First-principles data

| Formula | Symmetry | Case | Method | Remark | Result |
|---|---|---|---|---|---|
| MgNiZn11 | P-1 | Ga-on-Zn substitution (next to 10 Zn), site fraction 1/22 | r2SCAN+rVV10 | - | ΔE_sub 0.31 eV |
| HfIrGe | Pnma | neutral Ir interstitial, supercell size: 24 atoms | optB88-vdW | - | electronic DOS in a window of about ±0.4 eV centered on the Fermi energy 0.408 states/eV per atom |
| ScCrO4 | I41/amd | - | PBEsol+SOC | - | calculated bandgap energy 0.00 eV |
| CaVGe3 | P63/mmc | (10-10) facet, 5.3-Å-thick slab | DFT-HSE06 | doubtful | electronic DOS in a window of about ±0.2 eV centered on the Fermi energy 0.356 states/eV per atom |